{"compound": "In3Ga2AlAs6", "space_group": "C2", "method": "AM05", "remark": "doubtful: it includes the strain energy of another functional's geometry", "E_form [eV per atom]": -0.27}
{"compound": "YTaPt2", "space_group": "Amm2", "method": "DFT (PBEsol)", "E_form [eV per atom]": -0.75}